[RPBE//rev-vdW-DF2] surface decomposition of CH3C(CH2)CH3* to CH3C(CH)CH3* + H* on the Si termination of Mo5Si3(110): forward barrier Ea,fwd, referenced to the adsorbed reactant = 0.92 eV, Ea,app (from the gas-phase reactant) = 0.46 eV
[r2SCAN+rVV10] amorphous phase of Y2O3, reaction Y-O + HBr → Y-Br + H-O of one molecule with one Y-O bond, representative Y–O bond of 2.45 Å, attacked Y 7-coordinated by O, leaving O bonded to 4 Y at 88°, 91° and 141° to the bond, product state (remark: a learned potential made the glass; other bonds change too; the molecule falls apart with no barrier; the attacked bond doesn't fully break): Bader atomic charge Q of the attacked yttrium centre = 2.18 e, net Bader charge on the departing O = -1.40 e, Bader charge on the Br atom of the molecule = -0.76 e, atoms-in-molecules (AIM) net charge of the transferred hydrogen = 0.58 e
[DD-PBE0 on HSE06 geometries] monoclinic hafnium(IV) oxide (P21/c, no. 14), nearest-neighbor Sr_Hf–W_Hf pair, charge +1, spin 1/2, about C1 symmetry, nucleus: W with 7 O at 1.80 to 2.24 Å, part of the defect, 3.87 Å from the atom with the most spin (remark: this charge is never the stable one): atomic spin population (Voronoi partitioning) = -0.001 electrons
[HISS] P vacancy near the pseudomorphic In0.5Ga0.5P/GaAs(001) interface, distance into In0.5Ga0.5P from interface 1: 6.3 Å, first coordination shell of 2 Ga and 2 In (remark: one site in one model; shallow levels aren't counted; includes a wider rearrangement of the stack): stable charge state at the VBM of GaAs = 1 e, stable charge state at the CBM of GaAs = -3 e
[rev-vdW-DF2] hydroxyl-covered (0001) facet of hexagonal-phase La2O3 (10.0 OH/nm²), band of the bend of OH bonded to three La (mixed with the Hf-O stretch of O bonded to Hf and three La; skeletal bend at La bonded to eight O; the 2nd highest in wavenumber of 3 such; one mode per cell) at the reacting site after the step O-HfCl3* + H2O → O-HfCl2(OH)* + HCl (earlier: HfCl4 binds at O-H and loses Cl as HCl), cell covering 1.2 square nanometres (remark: not checked against measurements; one of several forms of this termination; the product may have lower forms; less sure, as it couples to atoms that were held): IR band intensity per simulation cell (electric field along the surface normal) = 56 km/mol
[G0W0@r2SCAN + r2SCAN+rVV10 relaxation energies] ordered Mg0.5Zn0.5Se (P-4m2, no. 115), point defect Bi_Se, ordered alloy (remark: spin-orbit coupling matters here, and is left out; the host's gap may be too narrow; not converged with the cell's size; not checked against measurements): charge-state transition level (0/-) referenced to the VBM = 2.15 eV
[PBEsol on rescaled r2SCAN geometries] ZrC (Fm-3m), B trapped at a vacancy of C, B next to 6 Zr, including the vacancy's formation, B taken from B2H6 with release of H2, removed C referred to the pure element (remark: not checked against measurements): E_sol (no ZPE) = 1.11 eV, energy of solution corrected for zero-point vibrations using r2SCAN frequencies = 0.78 eV
[DD-r2SCAN] tetragonal SrTiO3 (I4/mcm), Cu on Ti's site, net spin 1 μB at charge +2 and 0 μB at charge +1 (remark: a lower electronic state was found; depends on the cell's size; may include a distortion of the host itself; such values missed their lab check): vertical luminescence energy for conduction-band electron capture, initial defect charge +2 = 1.58 eV, vertical absorption energy for exciting a valence band electron to the defect at charge +2 = 2.17 eV
[PBEsol] OH-terminated amorphous SiO2 (4.1 OH nm⁻²), band of the rock of CH3 bonded to C (mixed with the rock of CH3 bonded to N; one mode per cell) at the reacting site after the step (O)2Hf(NEtMe)2* + H2O → (O)2Hf(NEtMe)(OH)* + HNEtMe (earlier: Hf(NEtMe)4 binds at O-H and loses NEtMe as HNEtMe, then the grafted group loses NEtMe as HNEtMe to another O-H), cell covering 1.5 square nanometres (remark: not checked against measurements; one small patch, and a learned potential made the glass; the product may have lower forms): IR band intensity per simulation cell (electric field along the surface normal) = 0.7 km/mol
[r2SCAN] amorphous In2O3, In atom (bonded to 5 O; 3.36 Å from the defect) at an O vacancy holding one H (charge +1; as H on metal; the missing O was bonded to 4 In; nearest metals In at 2.3 Å, In at 2.4 Å, In at 2.5 Å, In at 2.6 Å and In at 3.5 Å) (remark: not checked against measurements; a learned potential made the glass; without the cell's charged background, about 0.2 eV higher per unit of positive charge; with the core hole its sign may differ): initial-state chemical shift of the In 1s binding energy from its mean in the defect-free film = -0.16 eV, defect-induced initial-state shift in the In 1s binding energy of the same atom = 0.07 eV
[HSE06] wurtzite gallium mononitride, nearest-neighbor Be_Ga–Si_Ga pair, most stable configuration of each charge state (remark: not checked against measurements): lowest principal elastic dipole moment at charge 0 (positive sign: defect expands the lattice) = -16.4 eV, median of the three elastic dipole tensor eigenvalues for the defect with charge 0 (positive when the crystal tends to expand) = -15.9 eV, largest principal value of the elastic dipole tensor in charge state 0 (positive for lattice expansion) = -14.2 eV
[HSE06 on r2SCAN geometries] amorphous InGaZnO_x (In/Ga/Zn molar ratio 3/1/1), O atom (bonded to 3 In and 1 Zn; 3.71 Å from the defect) at interstitial H (charge +1; as a hydroxyl; nearest metals Ga at 2.4 Å, In at 2.6 Å, In at 2.7 Å, Zn at 2.8 Å and In at 3.0 Å) (remark: such values missed their lab check; a learned potential made the glass): electric quadrupole coupling constant C_Q of the O-17 nucleus = 2.93 MHz
[r2SCAN+rVV10//rev-vdW-DF2] reaction Cu(hfac)(vtms)* → Cu(CF3C(O)CC(CF3)O)(vtms)* + H* on Al/Cu-terminated η2-CuAl(001) (axes b < c < a), hfac: hexafluoroacetylacetonate, vtms: vinyltrimethylsilane, SiC5H12 (remark: this method puts whole depositions too far uphill): surface reaction energy ΔE, each adsorbate in its own cell = 1.18 eV
[PBEsol on r2SCAN geometries] Re on Ru's site in amorphous Ru37Ta37N26, mean over sites (remark: not checked against measurements; a learned potential made the glass; only 1 site gave a value; sites were chosen for an easy hop of the host's atom): defect-pair binding energy with a neighbouring V_Ru (positive: attractive, negative: repulsive) = -0.07 eV, activation energy of the vacancy hop relative to that of Ru itself (difference in barriers minus vacancy binding) = 0.19 eV
[rev-vdW-DF2] β-Si3N4(0001) with 6.0 OH/nm² and 6.0 NH/nm², band of the umbrella of CH3 bonded to N (mixed with the antisymmetric deformation of CH3 bonded to N; 6 modes per cell) at the reacting site after the step O-H* + Hf(NMe2)4 → O-Hf(NMe2)3* + HNMe2, cell covering 1.5 square nanometres (remark: not checked against measurements; the product may have lower forms): IR band intensity per simulation cell (electric field along the surface normal) = 2.8 km/mol
[RPBE on r2SCAN geometries] Ti2AlC (P63/mmc), Sb on Ti's site (remark: not checked against measurements): solution energy of Sb relative to bulk Sb and bulk Ti = 4.14 eV
[r2SCAN on r2SCAN+rVV10 geometries] amorphous phase of La2Si2O7, reaction Si-O + NH3 → Si-NH2 + H-O of one molecule with one Si-O bond, arithmetic mean across 2 typical bonds (remark: the same calculation in r2SCAN+rVV10 missed its lab check on reaction energies; a learned potential made the glass; the search is unsure in glasses with a metal; at some sites the attacked bond doesn't fully break; at some sites it includes a lasting rearrangement of the glass): net reaction energy E_rxn (reference: molecule in vacuum and empty glass matrix, negative values favorable) = 1.29 eV
[r2SCAN with semicore states] amorphous In-Ga-Zn oxide (In:Ga:Zn = 5:1:6), O atom (bonded to 2 In and 1 Zn at 1.94 to 2.11 Å), defect-free, quenched sample 6 (remark: such values missed their lab check; a learned potential made the glass): electric quadrupole coupling constant C_Q of the O-17 nucleus = 4.16 MHz
[rev-vdW-DF2] reaction 3 Ni(Me-amd)2(g) + SiHCl3(g) → Ni3Si(s) + 6 CH3NCCH2(g) + 6 HCN(g) + 8 H2(g) + 3 HCl(g), Me-amd: N,N'-dimethylacetamidinate (remark: this method missed its lab check, putting depositions too far uphill): electronic energy of reaction = 18.99 eV, free energy change of the reaction at 200 °C, 1 bar of each gas = 2.94 eV, free energy change of the reaction at 300 °C, 1 bar of each gas = 0.19 eV, free energy change of the reaction at 400 °C, 1 bar of each gas = -2.59 eV
[r2SCAN+rVV10//rev-vdW-DF2] Al(CH3)2 adsorbed on Al-terminated θ-CuAl2(001) precovered with 3.8 (Cp) per nm², 1.83 nm² of surface per periodic cell (remark: the same calculation in rev-vdW-DF2 missed its lab check on clean surfaces; the surface itself rearranges; an adsorbed state may be short-lived; the search may have missed a lower arrangement of the layer): reaction energy of formation from solid aluminum, gaseous CH4 and gaseous H2 = 1.68 eV
[HSE06 on r2SCAN geometries] SiGe:Se (F-43m, N_Se = 3.7×10²⁰ cm⁻³, 1.56% of Ge sites), periodically doped ordered alloy, neutral impurities, r2SCAN cell parameters from before doping, excluding SOC (remark: not checked against measurements; its carriers are neither clearly free nor bound): calculated centre of gravity of the impurity band in the band gap above the top of the valence band = 0.84 eV, calculated lower edge of the impurity band (IB) in the bandgap relative to EV = 0.51 eV, calculated upper edge of the dopant-induced band in the gap with respect to the valence-band maximum = 0.95 eV, in-gap impurity band (IB) occupancy = 97 %, Se site-projected character of the impurity band (IB) within the bandgap = 12 %, weight of the in-gap impurity band on the neighbors of Se = 33 %
[PBEsol on rescaled r2SCAN geometries] diplatinum silicide (Pt2Si) (I4/mmm, no. 139), freestanding 0.63-nm-diameter nanowire oriented along the [100] direction, wire stoichiometry Pt5Si3, 8 atoms in the 1D unit cell (remark: partly reconstructed from the ideal cut): electronic DOS per atom at the Fermi energy (smearing applied, Fermi energy in the bandgap) = 0.204 states/(eV atom)
[PBEsol] single Mn adatom at a close-packed step of V(110) (remark: the same calculation in r2SCAN+rVV10 missed its lab check on barriers; a lower route may have been missed; the program warned about an electronic state; functionals disagree on its spin): downhill hopping barrier across the step, from the upper edge = 1.221 eV
[HSE06 on r2SCAN geometries] elemental silicon (Si) (Fd-3m, no. 227), undissociated screw dislocation with interstitial Be at its core,, Burgers vector 1/2⟨110⟩, line along ⟨110⟩, core structure: glide set, reconstructed with a double period, one defect per 15.4 Å of line (remark: not checked against measurements): thermodynamically stable defect charge state at the core, midgap Fermi level = 0.00 e, most stable charge state in the bulk with the Fermi level at mid-gap = 1 e, +1/0 charge-state transition energy at the dislocation core, referenced to the bulk valence band edge = 0.42 eV, Fermi level above the bulk VBM at which the defect in the bulk changes between charge states +2 and +1 = 0.42 eV, Fermi level above the bulk VBM at which the defect in the bulk changes between charge states +1 and 0 = 0.89 eV
[DD-PBE0] substitutional F on the O site in amorphous Ga-Zn-O (Ga:Zn = 1:5), site: O, original coordination: 4 Zn (1.82, 2.05, 2.12, 2.18 Å) (remark: a learned potential made the glass; not checked against measurements; one site in one model; one of its charges may have a lower form): charge-state transition level (+/-) under the CBM = 0.05 eV
[r2SCAN] amorphous In-Zn oxide (In:Zn = 2:1), Zn atom (bonded to 4 O; 3.69 Å from the defect) at an O vacancy holding one H (charge -1; as H on metal; the missing O was bonded to 3 In; nearest metals In at 1.8 Å, In at 2.0 Å, In at 3.0 Å, In at 3.5 Å and Zn at 3.5 Å) (remark: not checked against measurements; a learned potential made the glass; it may ionize in a larger cell; metals trap two of the electrons, and in HSE06 such forms are almost never as stable as charge +1; includes a lasting rearrangement of the glass; without the cell's charged background, about 0.2 eV higher per unit of positive charge; with the core hole its sign may differ): initial-state chemical shift of the Zn 1s binding energy from its mean in the defect-free film = 0.14 eV, defect-induced initial-state shift in the Zn 1s binding energy of the same atom = -0.14 eV
[r2SCAN with HSE06 band edges] zinc-blende carborundum, point defect Au_i, best-case growth conditions for incorporation, μ_Au = 0 eV with the elemental standard state as zero (remark: a lower state may be missing; the guest may have taken a host atom's site; not checked against measurements): charge-state +2 formation energy (EF at the VB maximum) = 7.45 eV
[r2SCAN+rVV10//rev-vdW-DF2] CH3N* → CH2N* + H* on the Sc/Si-terminated ScSi(010) surface (lattice constants c < a < b) (remark: not checked against measurements): surface reaction energy ΔE, each adsorbate in its own cell = -0.01 eV
[r2SCAN] divanadium nitride (V2N) (P-31m, no. 162), point defect Fe_i (remark: not checked against measurements): Fe defect formation energy (reference: elemental bulk Fe) = 3.93 eV
[PBEsol with a finer k-mesh on r2SCAN+rVV10 geometries] ferroelectric Pca2_1 Hf0.5Zr0.5O2(001) film sandwiched between Ti-terminated TiN(111) electrodes under short-circuit conditions, t = 8 cation planes, cation-ordered alloy, rock-salt TiN strained to lattice-match the film, sharp single-domain model, P measured from the cubic fluorite phase, W substituted for the electrode metal in its first plane at the top interface, P directed toward the top interface (remark: the same calculation in HSE06 missed its lab check): Schottky barrier for electrons ΦBn (P away from the contact) = 0.78 eV, n-type Schottky barrier with polarisation pointing towards the interface = 1.37 eV, EF − EV at the interface that the polarisation points away from = 3.26 eV, EF − EV at the interface that the polarisation points towards = 2.67 eV
[LAK on r2SCAN geometries] wurtzite CdS (P63mc) with Ga on 6.25% of the Cd sites (1.2×10²¹ cm⁻³), periodic array of neutral dopants, at the undoped r2SCAN+rVV10 lattice, no spin-orbit coupling (remark: not checked against measurements): Fermi energy measured from the bottom of the conduction band for rigid filling of the undoped host bands with as many electrons = 1.285 eV, D(EF) for rigid bands of the pure host at matched electron density = 2.3e+21 per eV per cm³
[HSE06 on r2SCAN+rVV10 geometries] perovskite SrZrO3 with 1 Al for Zr and 1 F for O in 8 formula units, lowest arrangement found, stress-free, space group P1 (remark: not checked against measurements): calculated bandgap energy = 5.17 eV